Calculated properties

r²SCAN predicts that Sn substituting for Si at the (113) twin boundary in C54 TiSi2 (substituting on the most open Si site, one solute atom per 0.72 nm², with a the shortest axis and c the longest) (remark: not checked against measurements) has a segregation energy E_seg (zero: solute substituting in bulk TiSi2, negative: bound) of -1.06 eV. ωB97M-V//r²SCAN+rVV10 predicts that the reaction Zr* + 4 F* + 4 Htfac(g) → Zr(tfac)4(g) + 4 HF(g) (tfac = trifluoroacetylacetonate) at the added Zr atom (originally bonded to 6 F) on β-ZrF4(100) with one added ZrF4 unit (1.54 nm² cell) (remark: r2SCAN+rVV10 missed its lab check on which materials etch) has an overall reaction energy per atom removed of 1.43 eV. r²SCAN gives cleavage along a (111) plane doped with In at Cu sites in cubic copper (Cu) (space group #225) (In coverage 9.04 atoms nm⁻² or 1 per 2 primitive 1×1 cells, no net cell charge, cleavage through a 2.06 Å interlayer gap) (remark: not checked against measurements) a change in rigid work of separation per In atom relative to the pure crystal of -0.94 eV, a maximum traction under rigid separation of 12.7 GPa and a peak traction change Δσ_max/σ_max,0 relative to the pure crystal of -43.0 %. r²SCAN on HSE06 geometries predicts that a Ti–S defect pair (TiHf–SO) in monoclinic hafnium oxide (space group #14) (charge -2, spin 1, on the O site with 3 Hf at a mean 2.08 Å, about C1 symmetry, nucleus: Hf with 6 O at 2.05 to 2.32 Å and 1 S at 2.36 Å, 4.42 Å from the atom with the most spin) (remark: hardly checked against measurements for such a metal; the isotropic part lacks core polarization) has a Hf-177 isotropic HFCC of 5.17 MHz and a ¹⁷⁷Hf anisotropic hyperfine parameter b (A∥ = a + 2b) of 0.26 MHz. RPBE ΔSCF on r²SCAN+rVV10 geometries predicts that a Si atom (bonded to N and 3 C) of intact adsorbed SiMe3(NEt2) on bare W(110) (coverage 0.88 per nm²) (remark: its lab check passed, but had no case like this; the hole is probably overscreened in this small cell) has a Si 2p3/2 BE (vs. EF, one-point calibration to experiment) of 101.24 eV. r²SCAN gives an O atom (bonded to 1 Ga and 3 Zn; 2.81 Å from the defect) at an O vacancy with one H 4.0 Å away (charge -1; as H on metal; the missing O was bonded to 2 Ga and 2 Zn; the metals nearest to the vacant site are Ga at 1.3 Å, Zn at 1.8 Å, Zn at 2.1 Å, Zn at 3.2 Å and Zn at 3.4 Å) in amorphous Ga-Zn-O with Ga:Zn = 1:1 (remark: such values missed their lab check; a learned potential made the glass; metals trap two of the electrons) a NQCC C_Q for ¹⁷O of 2.57 MHz and an asymmetry parameter η of the electric field gradient tensor of 0.37. ωB97M-V/SMD//B3LYP-D4 gives Ge–O bond cleavage by F⁻ in the germanium silicate cluster model GeF3-OSi(OH)3 in aqueous solution (microsolvated by 3 extra waters, 1 mol/L etchant, associative route) (remark: this method missed its lab check) a relative electronic energy of the pre-reactive complex (separated reactants set to zero) of -68.7 kJ/mol, a first-intermediate (adduct) electronic energy relative to the free reactants of -160.9 kJ/mol, an electronic energy of transition state 2, where the germanium–oxygen bond forms, relative to infinitely separated reactants of -143.1 kJ/mol, a relative electronic energy of the second intermediate (adduct, separated reactants set to zero) of -185.7 kJ/mol, a third transition-state electronic energy for 2 hydrogen transfers, referenced to infinitely separated reactants of -141.8 kJ/mol and an Eel(INT3, adduct) − Eel(separated reactants) of -160.5 kJ/mol. HSE06 on r²SCAN+rVV10 geometries gives polar orthorhombic (Pca21) Hf0.5Zr0.5O2 with Ba on 6.25% of the cation sites and compensating vacancies on 3.12% of the O sites ((001) film at 0% biaxial strain, one quasi-random Hf15Zr15Ba2O62 cell, uniform polarization reversal with oxygen crossing the cation planes, through Pbcm) a computed band-gap energy (at the transition state) of 5.10 eV.